1. Al/Rh-terminated RhAl(110) with N in a subsurface interstitial position, 1.3 N nm⁻², minimum-energy subsurface site no deeper than 2.15 Å: rev-vdW-DF2 z(N) − z(top atoms of clean surface) -0.94 Å, N–Al nearest-neighbour distance 1.86 Å, N–Rh nearest-neighbour distance 2.12 Å, atoms-in-molecules (AIM) charge of nitrogen -1.60 e